rev-vdW-DF2 gives the band of the O-H stretch of weakly hydrogen-bonded OH bonded to Si (the lower in wavenumber of 2 such; one mode per cell) at the reacting site before the step O-SiMe3* + SiCl4 → O-SiCl3* + SiMe3Cl (earlier: SiMe3(NMe2) binds at O-H and loses NMe2 as HNMe2) on α-cristobalite SiO2(101) surface with 4.9 single silanol groups per nm² (1.6 nm² surface cell) an average length of the bonds undergoing the stretching vibration of 0.981 Å.